Calculated properties

Q: What does r2SCAN give for orthorhombic AuNiPdZn (Pmmm, No. 47)?
A: The magnetization M is 0.1 μB per atom.

Task: estimate the HISS result for tetragonal Cu4MnSc5 (P4/mmm, No. 123).
Answer: magnetization M 0.3 μB per atom

Task: estimate the HSE06 result for rhombohedral HgMnTe2 (R-3m, No. 166).
Answer: magnetization M 0.8 μB per atom

Task: estimate the rVV10 result for monoclinic Se10Sn3V2 (C2/m, No. 12).
Answer: magnetization M 0.1 μB per atom

Q: What does r2SCAN give for monoclinic FeGeYb (C2/m, No. 12)?
A: The magnetization M is 0.9 μB per atom.

Q: What does HSE06 give for the (111) surface of L12 PtNi3 (Pm-3m) (6.2 Å film)?
A: The magnetization M is 0.8 μB per atom.

Task: estimate the r²SCAN-L result for MnHfSb2 (P-3m1).
Answer: magnetization M 0.9 μB per atom

Q: What does r²SCAN+rVV10 give for monoclinic FeNb4Ta (C2/m, No. 12)?
A: The magnetization M is 0.1 μB per atom.

Task: estimate the r2SCAN result for NdScGe (I4/mmm).
Answer: magnetization M 1.4 μB per atom

Q: What does HSE06 give for orthorhombic Co4Ni3Ru (110) (Pmm2, No. 25) (slab thickness = 6.1 Å)?
A: The magnetization M is 1.5 μB per atom.

Q: What does PBEsol+SOC give for tetragonal NpOs2Si2 (I4/mmm, No. 139)?
A: The magnetization M is 0.5 μB per atom.

Task: estimate the r2SCAN result for monoclinic CoNi2Pt3 (C2/m, No. 12).
Answer: magnetization M 0.8 μB per atom

Task: estimate the PBEsol result for orthorhombic BGaMn (110) (Cmmm, No. 65) (slab thickness = 11.1 Å).
Answer: magnetization M 0.2 μB per atom

Q: What does PBEsol give for orthorhombic Co3Ge3Ti2W (010) (Amm2, No. 38) (slab thickness = 10.5 Å)?
A: The magnetization M is 0.1 μB per atom.

Task: estimate the PBEsol result for orthorhombic Fr2Ni3S4 (110) (Fmmm, No. 69) (slab thickness = 7.6 Å).
Answer: magnetization M 0.1 μB per atom

Q: What does r2SCAN give for monoclinic NbO4V (001) (C2/m, No. 12) (slab thickness = 18.7 Å)?
A: The magnetization M is 0.3 μB per atom.

Task: estimate the LDA result for CaBe2Ge2-type Co2P2Th.
Answer: magnetization M 0.1 μB per atom

Q: What does PBEsol give for rhombohedral CsPrS2 (11-20) (R-3m, No. 166) (slab thickness = 4.2 Å)?
A: The magnetization M is 0.5 μB per atom.

Q: What does PBEsol give for CoPt2Ni2 (R3m)?
A: The magnetization M is 0.7 μB per atom.

Q: What does r²SCAN+rVV10 give for the (100) surface of RhCo2Pt (I-4m2) (3.7 Å film)?
A: The magnetization M is 1.5 μB per atom.

Task: estimate the r2SCAN result for monoclinic CoRuSi2 (001) (P2_1, No. 4) (slab thickness = 9.2 Å).
Answer: magnetization M 0.1 μB per atom

Task: estimate the HSE06 result for orthorhombic Cr2GaSe8V2 (110) (Imm2, No. 44) (slab thickness = 5.0 Å).
Answer: magnetization M 0.7 μB per atom

Task: estimate the vdW-DF result for perovskite yttrium orthoferrite.
Answer: magnetization M 0.6 μB per atom

Q: What does r²SCAN+D3(BJ) give for the (100) surface of VAlO3 (P21/m) (9.8 Å film) (remark: not the ground state)?
A: The magnetization M is 0.4 μB per atom.